Simulation summary

formula  symmetry  case  theory  a [Å]  c-axis length [Å]  ⟨dNN⟩ (dopant site, 4-fold coordination) [Å]  relative change in volume per atom [%]
rhombohedral Mg2Cd4HgSe7  R3m, rhombohedral  P_{Se} defect (site 3 of 7), substituted fraction x = 1/28  DFT (r2SCAN)  4.292  73.80  2.477  -0.647